DFT results

Compound & Method & Remark & Result \\
\hline
M-NdNbO₄(221̄)/monoclinic La₂SiO₅(100) stack & r2SCAN+rVV10 & - & work of separation 1.70 J/m²; shortest distance across 2.35 Å; interface dipole 2.06 eV \\
ε-Cu₁₅Si₄(100)/hexagonal LiO(101̄2) & r2SCAN+rVV10 with HSE06 band edges & this method failed a lab check: a barrier's change between two metals on one substrate & electron barrier 1.85 eV; hole barrier 2.51 eV \\
TaTe2 on SiGe(110) & DFT-r2SCAN & - & interface energy 0.96 J/m² \\
a-B₀.₈Mg₀.₂O₁.₄ on 4H-SiC & r2SCAN with hybrid band edges & a learned potential made the glass & hole barrier 3.521 eV \\